Computed values

amorphous InGaZnO₄ with a low mass density of 5.24 g cm⁻³, O atom (bonded to 1 In and 3 Zn; 3.34 Å from the defect) at an O vacancy holding one H (charge +1; as H on metal; the missing O was bonded to 2 Ga and 1 Zn; nearest metals Ga at 1.8 Å, Ga at 1.9 Å, Zn at 2.6 Å, Zn at 3.0 Å and Zn at 3.2 Å) by r2SCAN meta-GGA (remark: such values missed their lab check; a learned potential made the glass) => nuclear quadrupole coupling constant C_Q of ¹⁷O -2.01 MHz, quadrupolar asymmetry 0.09